- reaction Al(C2H5)3I(a) + Cu(a) → Al(C2H5)2I(a) + Cu(C2H5)(a) on Al/Cu-terminated (101) θ-CuAl2: RPBE//rev-vdW-DF2 (remark: a lower path, on which other bonds change too, may exist; only an estimate, as no saddle converged) activation barrier from the separately adsorbed reactants 0.66 eV
- the reaction MoOCl4* + H* → MoOCl3* + HCl* on Si-terminated Mo3Si(110) precovered with 14.8 H per nm², 1.35 nm² cell: RPBE//rev-vdW-DF2 (remark: the layer rearranges into a higher form than its reference, and a lower one may exist; it may split as it lands; the barrier may be too high, as the path starts above the reactants' lowest state; the barrier may be too low, as DFT didn't follow the whole path) activation barrier from the separately adsorbed reactants 1.69 eV